Simulation summary

formula  symmetry  case  method  remark  result  measured
orthorhombic ordered Mo2Si0.5Ge0.5  Pmc2_1, No. 26  -  HSE06  -  E_f -0.01 eV atom⁻¹  -
C12H10Br2ZnN2O4  P-1  -  r²SCAN+rVV10  doubtful: it includes the strain energy of another functional's geometry  E_f -0.44 eV atom⁻¹  -
GaBiC  R-3m  -  rev-vdW-DF2  -  average volume per atom 18.2 A^3/atom  -
tetragonal Co1 Hf2 In1  P4/mmm, No. 123  spins ferromagnetic  PBEsol  -  calculated electronic band gap 0.00 eV  -
Pt4SiGe3  R3m  on the lattice of Sn4SiGe3  HSE06  doubtful: a control may not isolate what it is meant to, or may not be quite as described  electronic density of states near the Fermi level (within about 0.2 eV) 0.209 states/eV per atom  -
triclinic C12H12N2Te2  P-1, No. 2  at 8 GPa  HSE06+D3(BJ)  -  calculated electronic band gap 1.63 eV  -
monoclinic Bi3 O16 Sb1 V4  P2, No. 3  +1.6% biaxial strain in the (100) plane  r2SCAN  -  electron effective mass m* 1.55 m₀  -
Ba2SnSeS6  Pmn21  -  LAK  -  hole effective mass (harmonic mean over directions) 0.636 m₀  -
CuS  F-43m  -  PBEsol  -  E_f -0.23 eV atom⁻¹  CuS (hexagonal, P63/mmc): formation enthalpy = -53 kJ/mol, or -0.275 eV/atom
rhombohedral Au2 C1 Ti2  R-3m, No. 166  -  PBEsol  -  lowest optical-branch frequency at the BZ center (negative for an imaginary mode) 55.26 cm^-1  -
tetragonal Au3 Ga1 Te4  I-42m, No. 121  -  PET-OMat-S (machine-learned potential)  -  G_VRH 14.62 GPa; VRH Young's modulus 39.86 GPa; C11 59.76 GPa; C12 42.61 GPa; C13 42.49 GPa; C33 62.38 GPa  -
AgCd2GaS4  Pmn21  -4.5% biaxial strain in the (001) plane, other dimensions held  PBEsol+D3(BJ)  -  electron effective mass m* 0.14 m₀  -